{"compound": "benzene adsorbed on amorphous SiO2 with 4.1 Si-CH3 per nm²", "system": "coverage 0.69 per nm², intact", "method": "r2SCAN+rVV10", "remark": "one small patch, and a learned potential made the glass", "shortest nonbonded distance from adsorbate C to surface H [Å]": 2.69}
{"compound": "aniline adsorbed on Si(111), with one H on each top Si atom", "system": "adsorbed without dissociation, 0.87/nm²", "method": "r2SCAN+rVV10", "shortest nonbonded distance from adsorbate C to surface H [Å]": 2.69}
{"compound": "CH4/Si0.5Ge0.5(100) with OH bonded to the dimer Si and H bonded to the dimer Ge, alternating from side to side along the row", "system": "adsorbed without dissociation, 0.82/nm²", "method": "r2SCAN+rVV10", "remark": "one random arrangement of the alloy", "shortest nonbonded distance from adsorbate C to surface H [Å]": 2.26, "largest change in C-H bond length on adsorption [Å]": 0.004}
{"compound": "HfCp2Me2 adsorbed on TiN(111), with a full layer of O in the places of the next N, and H on one O in three", "system": "adsorbed without dissociation, 1.08/nm²", "method": "r2SCAN+rVV10", "remark": "an idealized termination", "shortest nonbonded distance from adsorbate C to surface H [Å]": 2.22, "largest change in Hf-C bond length on adsorption [Å]": -0.017}
{"compound": "acetone adsorbed on diamond(100)-(2×1), with one H on each dimer atom", "system": "coverage 0.99 per nm², intact", "method": "r2SCAN+rVV10", "shortest nonbonded distance from adsorbate C to surface H [Å]": 2.60}
{"compound": "benzene adsorbed on amorphous Si2N2O with 1.7 NH2, 3.4 OH and 3.4 NH per nm²", "system": "coverage 0.85 per nm², intact", "method": "r2SCAN+rVV10", "remark": "one small patch, and a learned potential made the glass; the surface is metastable, as it has a lower form", "shortest nonbonded distance from adsorbate C to surface H [Å]": 2.44}
{"compound": "SiMe4 adsorbed on amorphous Al2O3 with 7.2 OH per nm²", "system": "coverage 0.90 per nm², intact", "method": "r2SCAN+rVV10", "remark": "one small patch, and a learned potential made the glass; the surface is metastable, as it has a lower form", "shortest nonbonded distance from adsorbate C to surface H [Å]": 2.24}